PBEsol gives HfTiPt<sub>3</sub>Ni<sub>3</sub> (Fmmm, No. 69) (at 6 GPa) a density of states within about 0.4 eV of the Fermi level of 0.488 states/eV per atom.
optB88-vdW predicts that Y<sub>7</sub>Ni<sub>2</sub>TeSe (Imm2, No. 44) (+1% uniaxial strain along [001]) (remark: doubtful: the average over energy may be far from the value at the Fermi level itself, and can even change the other way) has a density of states within about 0.4 eV of the Fermi level of 0.944 states/eV per atom.
LDA predicts that ScU<sub>3</sub>Cu<sub>8</sub>Si<sub>8</sub> (I4mm, No. 107) has a density of states within about 0.4 eV of the Fermi level of 1.172 states/eV per atom, a spin polarisation near the Fermi level of 64.12 % and a largest spin moment on one atom of 1.762 μB.
PBEsol predicts that OsSn<sub>2</sub> (Fmmm, No. 69) (on the lattice of FeSn2) has a density of states within about 0.4 eV of the Fermi level of 0.691 states/eV per atom.
PBEsol gives W3MoCu2Co10 (P4/mmm) a density of states within about 0.4 eV of the Fermi level of 1.012 states/eV per atom, a spin polarisation near the Fermi level of -11.11 % and a largest spin moment on one atom of 0.657 μB.
PBEsol predicts that Fe<sub>3</sub>Co<sub>2</sub>Ni<sub>7</sub> (C2, No. 5) has a density of states within about 0.4 eV of the Fermi level of 0.848 states/eV per atom, a spin polarisation near the Fermi level of -47.85 % and a largest spin moment on one atom of 2.747 μB.
sX-LDA predicts that La2SbSe (Fd-3m) has a density of states within about 0.4 eV of the Fermi level of 0.372 states/eV per atom.
r2SCAN predicts that ZrScTi<sub>2</sub>Ni<sub>8</sub>In<sub>4</sub> (I4/mmm, No. 139) has a density of states within about 0.4 eV of the Fermi level of 0.690 states/eV per atom.